First-principles data

1. amorphous In-Zn oxide (In:Zn = 2:1), O atom (bonded to 4 In; 3.25 Å from the defect) at an O vacancy (charge 0; the missing O was bonded to 2 In and 1 Zn; nearest metals In at 1.5 Å, In at 1.9 Å, Zn at 2.1 Å, Zn at 3.6 Å and In at 3.6 Å): r2SCAN (remark: not checked against measurements; a learned potential made the glass; includes a lasting rearrangement of the glass; with the core hole its sign may differ) initial-state O 1s binding energy relative to the average for oxygen in the defect-free film -0.37 eV, O 1s BE shift (initial state only, same atom, defective minus pristine) -0.12 eV
2. F on O's site in amorphous Ga-Zn oxide (Ga:Zn = 2:1), at an O site originally bonded to Ga at 1.83 Å, Ga at 1.84 Å, Zn at 2.02 Å: HSE06 (remark: a learned potential made the glass; not checked against measurements; one site in one model) Fermi level, counted upwards from the conduction band minimum, at which the ion takes two electrons and parts into a neutral O vacancy and a distant ion (charge +1) 0.18 eV